Calculated properties

| Crystal | System | Theory | Remark | Result |
|---|---|---|---|---|
| amorphous In-Ga-Zn oxide (In:Ga:Zn = 2:3:1) | O atom (neighbours Ga at 1.82 Å (which has 4 O), In at 2.05 Å (5 O), In at 2.15 Å (6 O); 1.91 Å from the defect) at an O vacancy (charge +2; the missing O was bonded to 2 In, 1 Ga and 1 Zn; nearest metals In at 2.3 Å, In at 2.6 Å, Zn at 2.7 Å, Ga at 2.7 Å and In at 3.4 Å), 1 eV broadening, energy scale calibrated to ZnO's measured peak | r2SCAN with half a core hole | not checked against measurements; a learned potential made the glass | σ_peak (O K-edge absorption, 1st of 4 peaks) 0.92 Mb; X-ray absorption cross-section σ at the 2nd of 4 O K-edge peaks 1.21 Mb; O K-edge NEXAFS cross section at the 3rd of 4 maxima 0.72 Mb; cross section at the 4th of 4 maxima in the O K-edge XANES 0.71 Mb |
| a-In–Ga–Zn–O with cation ratio In:Ga:Zn = 5:1:6 | O atom (of a hydroxyl; neighbours Zn at 2.01 Å (which has 4 O), In at 2.21 Å (6 O), In at 2.22 Å (6 O); H at 0.984 Å; 0.98 Å from the defect) at interstitial H (charge +1; as a hydroxyl; nearest metals Zn at 2.4 Å, Ga at 2.5 Å, In at 2.7 Å, In at 2.7 Å and In at 3.0 Å), broadening width 1 eV, energies corrected to reproduce the experimental peak in ZnO | r2SCAN with half a core hole | not checked against measurements; a learned potential made the glass; includes a lasting rearrangement of the glass | σ_peak of the O K-edge absorption (single peak) 1.82 Mb |
| a-In–Ga–Zn–O with cation ratio In:Ga:Zn = 3:1:1 | O atom (neighbours Ga at 1.90 Å (which has 4 O), In at 2.15 Å (5 O), In at 2.32 Å (6 O), In at 2.32 Å (6 O); 2.04 Å from the defect) at an O vacancy (charge +2; the missing O was bonded to 2 In and 1 Ga; nearest metals Ga at 1.8 Å, In at 2.0 Å, In at 2.5 Å, In at 3.4 Å and Zn at 3.5 Å), broadening width 1 eV, energies corrected to reproduce the experimental peak in ZnO | r2SCAN with a full core hole | not checked against measurements; a learned potential made the glass; includes a lasting rearrangement of the glass | σ_peak (O K-edge absorption, 1st of 3 peaks) 1.28 Mb; X-ray absorption cross-section σ at the 2nd of 3 O K-edge peaks 0.79 Mb; O K-edge NEXAFS cross section at the 3rd of 3 maxima 0.35 Mb |
| a-In–Ga–Zn–O with cation ratio In:Ga:Zn = 4:1:1 | O atom (neighbours Ga at 1.87 Å (which has 4 O), Ga at 1.98 Å (4 O), Zn at 2.05 Å (3 O), In at 2.18 Å (5 O); 2.54 Å from the defect) at an O vacancy (charge 0; the missing O was bonded to 2 In, 1 Ga and 1 Zn; nearest metals Zn at 1.7 Å, Ga at 1.7 Å, In at 2.4 Å, In at 2.4 Å and Ga at 3.3 Å), broadening width 1 eV, energies corrected to reproduce the experimental peak in ZnO | LAK with a full core hole on r2SCAN geometries | not checked against measurements; a learned potential made the glass | σ_peak (O K-edge absorption, 1st of 3 peaks) 0.98 Mb; X-ray absorption cross-section σ at the 2nd of 3 O K-edge peaks 1.03 Mb; O K-edge NEXAFS cross section at the 3rd of 3 maxima 0.36 Mb |